Simulation summary

tetragonal barium metatitanate, Si-on-O substitution, on the 1b site with 2 Ti neighbours at a mean 2.05 Å
functional: DD-RSH-CAM
remark: the perfect host is probably unstable at 0 K; this charge state isn't settled
nearest-neighbor Si-Ti distance (charge state -2): 2.21 Å
Si off-site displacement, q = -2: 0.13 Å